| Compound | System | Method | Remark | Ru 3d5/2 core-level binding energy (CLBE, Fermi-level reference, aligned to one measured peak) [eV] | Binding energy offset of the ruthenium 3d5/2 photoemission peak from the substrate's own peak [eV] |
|---|---|---|---|---|---|
| adsorbate-free Ru(0001) | surface Ru atom (bonded to 9 Ru, and to Si of the adsorbate; level with the adsorbate-free surface's top heavy atom) beside reacted SiH3 (split into SiH (on Ru) and 2 × H (on Ru)), surface concentration Γ = 0.99 nm⁻² | RPBE ΔSCF on r2SCAN+rVV10 geometries | its lab check passed, but had no case like this; other products may be lower | 279.59 | -0.40 |